We ran r2SCAN, harmonic on NaBa3SbO6 (R-3c) (element: Sb) and found that its root-mean-square displacement of Sb along one axis at 298 K by r2SCAN is 0.062 Å. When PbIn2O4 (Fd-3m) is calculated with r²SCAN, the highest vibration at Γ, without the longitudinal shift is 572 cm⁻¹, the frequency of the strongest infrared line is 343 cm⁻¹, the share of the strongest infrared line in the strength of all is 84 %, the strength of the strongest infrared line is 4312 km/mol per formula unit and the strength per volume of all the infrared lines is 47.84 km/mol per Å³. When K2MgPd2 (P4/nmm) is calculated with r²SCAN, the volume is 35.0 Å³/atom. We ran HSE06 on Ca3SnH2 (Cmcm) and found that its calculated band gap is 0.55 eV.